First-principles data

Mg3BN3 (P4/mmm) by MS1 (remark: doubtful) => hole effective mass (harmonic mean over directions) 0.833 m₀
In₂B₂AsBi₃ (C2) by LDA => V/N 25.3 Å³/atom
ordered Mg₀.₂₅Cd₀.₇₅Te (P-43m) by HSE06 => ΔHf -0.71 eV per atom
ordered CaTe₀.₂₅Se₀.₇₅ (Pm-3m) by rMGGAC => computed lowest direct band-gap energy E_dir 2.727 eV
LaTlO₃ (P6₃/mmc) by AM05 => V/N 16.3 Å³/atom
orthorhombic tridymite (SiO2) (C2221), +1% biaxial strain in the (001) plane by PBEsol => strain energy Es 0.556 meV per atom, average of the two in-plane principal stresses (tension taken as positive) 0.582 GPa
Mg₃Y₆Al₂In (Immm) by PET-OMat-S (machine-learned potential) => shear sound speed (polycrystalline) 2.767 km/s, elastic Debye temperature θD 310.6 K
AgAl₄ (R-3m), uniaxial strain ∥ [11-20]: +1% by HSEsol (remark: doubtful) => DOS within ~0.2 eV of EF 0.262 states/eV per atom